Calculated properties

formula, symmetry, method, position of the lowest empty 4f level by r2SCAN+U [eV], position of the highest filled 4f level by r2SCAN+U [eV]
Eu2BeH6, C2, "r²SCAN+U, with Eu²⁺ and U = 5 eV", 11.1, 0.7
tetragonal EuSe₂, I4/mcm, "r²SCAN+U, with Eu²⁺ and U = 5 eV", 8.9, -1.3
orthorhombic Eu₃SBr₄, Amm2, "r²SCAN+U, with Eu²⁺ and U = 5 eV", 10.6, 0.6
orthorhombic LiEuMgF₅, Amm2, "r²SCAN+U, with Eu²⁺ and U = 5 eV", 14.6, 3.7
rhombohedral TlEuCl₃, R3̄c, "r²SCAN+U, with Eu²⁺ and U = 5 eV", 12.0, 1.8
EuH2B2O5, Cm, "r²SCAN+U, with Eu²⁺ and U = 5 eV", 12.5, 1.9
orthorhombic EuHfO₃, Imma, "r²SCAN+U, with Eu²⁺ and U = 5 eV", 13.0, 2.2
orthorhombic EuCu₂, Imma, "r²SCAN+U, with Eu²⁺ and U = 5 eV", 8.5, -1.7